Simulation summary

Formula & Symmetry & Method & Result \\
\hline
AuCoSr2P & P4/mmm, tetragonal & LDA & formation enthalpy -0.4 eV atom⁻¹ \\
BiBaAsO6 & P312, trigonal & PBEsol & atomic volume 15 Å³/atom \\